Calculated properties

PtSSe (Se-Pt-S from the bottom) on HfS₂ bilayer with the top layer displaced halfway from the AbC AbC toward the AbC BcA stacking, stacking notation starts at the bottom, capitals mark anions, common in-plane lattice imposed on the layers by r2SCAN+rVV10 (remark: not checked against measurements) -> ΔE relative to AbC AbC stacking 20.02 meV per unit cell, vdW gap d_vdW (atomic plane to atomic plane) 3.230 Å, electrostatic potential difference (vacuum above minus vacuum below) -705.1 mV
parallel bilayer MgBr₂/SnSe₂ with MgBr₂ uppermost, stacked AbC CaB, stacking notation starts at the bottom, capitals mark anions, common in-plane lattice imposed on the layers by r2SCAN+rVV10 (remark: not checked against measurements) -> ΔE relative to AbC AbC stacking 58.87 meV per unit cell, vdW gap d_vdW (atomic plane to atomic plane) 3.902 Å, electrostatic potential difference (vacuum above minus vacuum below) 46.8 mV
a parallel bilayer of CdBr2 in AbC CaB stacking, sites lettered from the bottom, anions in capitals by r2SCAN+rVV10 (remark: not checked against measurements) -> ΔE relative to AbC AbC stacking 61.28 meV per unit cell, vdW gap d_vdW (atomic plane to atomic plane) 3.860 Å
a parallel bilayer of CdCl2 on HfSe2 in AbC CaB stacking, sites lettered from the bottom, anions in capitals, strained to a common lattice by DFT (LDA) (remark: not checked against measurements) -> ΔE relative to AbC AbC stacking 54.79 meV per unit cell, vdW gap d_vdW (atomic plane to atomic plane) 3.564 Å, electrostatic potential difference (vacuum above minus vacuum below) 92.4 mV
parallel heterobilayer of CdCl₂ on ZrSe₂ with AbC BcA stacking, stacking notation starts at the bottom, capitals mark anions, common in-plane lattice imposed on the layers by r2SCAN+rVV10 (remark: not checked against measurements) -> ΔE relative to AbC AbC stacking 7.79 meV per unit cell, vdW gap d_vdW (atomic plane to atomic plane) 3.144 Å, electrostatic potential difference (vacuum above minus vacuum below) 24.3 mV, interlayer shear mode frequency in the rigid-layer approximation 13.4 cm⁻¹, LB mode frequency (rigid-layer approximation) 30.8 cm⁻¹, interlayer charge transfer (electrons moved from the lower to the upper layer) -0.71 ×10¹² cm⁻²
a parallel bilayer of CdI2-type CaCl2 with its upper layer shifted 1/6 of the cell's long diagonal from AbC CaB stacking, sites lettered from the bottom, anions in capitals, AbC AbC is at 1/3 by r2SCAN+rVV10 (remark: not checked against measurements) -> ΔE relative to AbC AbC stacking 38.74 meV per unit cell, vdW gap d_vdW (atomic plane to atomic plane) 3.434 Å
van der Waals homobilayer of CdCl₂ (twist angle θ = 0°, AbC BcA stacking), sites labeled bottom to top, uppercase for anions and lowercase for cations by DFT (LDA) (remark: not checked against measurements) -> ΔE relative to AbC AbC stacking -1.38 meV per unit cell, vdW gap d_vdW (atomic plane to atomic plane) 2.853 Å, interlayer shear mode frequency in the rigid-layer approximation 16.6 cm⁻¹, LB mode frequency (rigid-layer approximation) 32.7 cm⁻¹
bilayer of PtSSe (S-Pt-Se from the bottom) in AbC CaB stacking, sites labeled bottom to top, uppercase for anions and lowercase for cations by rev-vdW-DF2 (remark: not checked against measurements; sensitive to the choice of valence shells) -> ΔE relative to AbC AbC stacking 134.36 meV per unit cell, vdW gap d_vdW (atomic plane to atomic plane) 3.642 Å
bilayer of BiTeI (Te-Bi-I from the bottom) in AbC CaB stacking, sites labeled bottom to top, uppercase for anions and lowercase for cations by DFT (LDA) (remark: not checked against measurements) -> ΔE relative to AbC AbC stacking 98.06 meV per unit cell, vdW gap d_vdW (atomic plane to atomic plane) 3.836 Å, electrostatic potential difference (vacuum above minus vacuum below) -566.7 mV
ZrSSe (Se-Zr-S from the bottom) on ZrS₂ bilayer with the top layer displaced halfway from the AbC AbC toward the AbC BcA stacking, stacking notation starts at the bottom, capitals mark anions, common in-plane lattice imposed on the layers by optB86b-vdW (remark: not checked against measurements; sensitive to the choice of valence shells) -> ΔE relative to AbC AbC stacking 29.35 meV per unit cell, vdW gap d_vdW (atomic plane to atomic plane) 3.121 Å